MS1 run on UReB4 in Cmmm, (010) surface, 4.6 Å film (remark: doubtful: it includes the strain energy of another functional's geometry) finished: surface formation energy = 2.88 J/m^2
r2SCAN+D3(BJ)+SOC run on Y6Ru5Ag in Immm, orthorhombic, (001) surface plane, 14.3 Å thick film (remark: doubtful: it includes the strain energy of another functional's geometry) finished: surface formation energy = 2.03 J/m^2
LDA run on NbMo2Pt in Ama2, orthorhombic, (110) surface plane, 10.2 Å thick film (remark: doubtful: it includes the strain energy of another functional's geometry) finished: surface formation energy = 3.04 J/m^2
EAM (force field) run on TaMoNiAl in F-43m, cubic, (110) surface plane, 10.8 Å thick film finished: surface formation energy = 1.52 J/m^2
HSE06 run on NbPt3Al2 in P4/mmm, tetragonal, (101) surface plane, 5.5 Å thick film (remark: doubtful: it includes the strain energy of another functional's geometry) finished: surface formation energy = 1.65 J/m^2
r2SCAN run on Hf2VCN2 in P3m1, trigonal, (11-20) surface plane, 4.7 Å thick film finished: surface formation energy = 3.14 J/m^2
PET-OMat-S (machine-learned potential) run on TaNb2WC4 in R3m, rhombohedral, (11-20) surface plane, 6.3 Å thick film finished: surface formation energy = 2.51 J/m^2
HSE06 run on In2AlSb3 in Cmc2_1, orthorhombic, (010) surface plane, 9.1 Å thick film (remark: doubtful: it includes the strain energy of another functional's geometry) finished: surface formation energy = 0.29 J/m^2